Simulation summary

* (21-34)-oriented SrCaSeS surface [R3m, no. 160], terminated by SrCaSeS over SrCaSeS, from the bulk band edges: r2SCAN+rVV10 IP 4.8 eV
* (001)-oriented NaAlF4 surface [Cmcm, no. 63], terminated by a half-occupied layer of F over NaAlF, from the bulk band edges: HSE06 hybrid DFT IP 10.9 eV
* (100)-oriented Zn2Si2AsP3 surface [C2, no. 5], terminated by a half-occupied layer of P over ZnSi, from the bulk band edges: r2SCAN meta-GGA IP 5.8 eV
* Na2OsO4 [P-62m], (10-10) surface, ending in O over O and NaOs, from the bulk band edges: HSE06 hybrid DFT IP 6.7 eV
* (001)-oriented Mg4TeSe2S surface [P-4m2, no. 115], terminated by a half-occupied layer of Te over Mg, from the bulk band edges: r2SCAN+rVV10 IP 7.2 eV
* Mg3HgS4 [Pmn21], (110) surface, ending in HgS over MgS, from the bulk band edges: r2SCAN meta-GGA IP 6.6 eV
* (111)-oriented Ca2BiO4 surface [Fd-3m, no. 227], terminated by 1.5 O (out of 4 O) over Bi, from the bulk band edges: r2SCAN meta-GGA IP 4.6 eV
* (001)-oriented HIO3 surface [P212121, no. 19], terminated by O over I, from the bulk band edges: r2SCAN+rVV10 IP 8.0 eV
* C10H8Br4CdN2 [P21/c], (11-2) surface, ending in Br (out of HBr2) over C3H3Br (out of C5H4Br), C2NH2 (out of C3NH2), CdC3H2Br (out of CdC4H2Br2), C2NH (out of C3NH2), C5H3Br (out of C5H4Br) and N, from the bulk band edges: r2SCAN+rVV10 IP 6.5 eV
* (101)-oriented Sr3Sc2O6 surface [I4/mmm, no. 139], terminated by ScO over O, from the bulk band edges: r2SCAN meta-GGA IP 4.5 eV